Computed values

1. GaP (F-43m), As on Ga's site at the Ga core of the Lomer edge dislocation, Burgers vector 1/2⟨110⟩, line along ⟨110⟩, glide plane (001), core structure: 5/7 ring, one defect per 15.4 Å of line: r2SCAN (remark: not checked against measurements; the crystal between the cell's cores is strongly sheared) transition level above the bulk valence band (+2/+1, in the bulk) 0.43 eV, transition level above the bulk valence band (+1/0, in the bulk) 0.87 eV
2. Si (Fd-3m), vanadium impurity on silicon site at an intrinsic (vacancy-type) Frank partial dislocation, Burgers vector 1/3⟨111⟩, line along ⟨110⟩, fault plane (111), core structure: 5/7 ring, with every atom fourfold, one defect per 15.4 Å of line: r2SCAN (remark: not checked against measurements) transition level above the bulk valence band (0/-1, in the bulk) 0.10 eV
3. gallium arsenide GaAs (F-43m), Fe_Ga at the As core of the perfect 60° dislocation, Burgers vector 1/2⟨110⟩, line along ⟨110⟩, glide plane (111), core structure: glide set, with a 5/7 ring and a single period, one defect per 16.0 Å of line: r2SCAN (remark: not checked against measurements; includes the potential of a charged line, which depends on the cell) transition level above the bulk valence band (+1/0, at the core) 0.42 eV, transition level above the bulk valence band (0/-1, at the core) 0.48 eV